We ran HSE06 on trigonal SnGeSiO<sub>6</sub> (P312, trigonal) ((0001) plane strained biaxially by -4.5%) and found that its computed minimum direct band gap is 5.244 eV, its strain energy is 71.02 meV per atom and its average in-plane stress (tensile positive) is -27.93 GPa.